With HSE06, we obtain for a Ga vacancy with added 3 H near the interface of amorphous Al2O3 on amorphous InGaZnO4 (in the amorphous InGaZnO4, 2.2 Å away from interface 1) (remark: one site in one model; includes a wider rearrangement of the stack; an unsure charge correction; not checked against measurements) a binding energy against dissociation into 3 free H atoms (positive = bound), at E_F = E_V of amorphous InGaZnO4 of 13.94 eV.